With HSE06, we obtain for Na4Ga3Ge3O12I in No. 218 an electronic permittivity of 2.53, a refractive index of 1.59, a birefringence of 0.000, a reflectance below the gap of 0.052 and an electronic polarisability of 32.0 Å³ per formula unit. With r2SCAN and HSE06, we obtain for Ba2Cu(PO4)2 in C2/m an electronic permittivity of 2.67, an ionic permittivity of 3.78, a refractive index of 1.63, a birefringence of 0.065, a reflectance below the gap of 0.058 and an electronic polarisability of 17.8 Å³ per formula unit.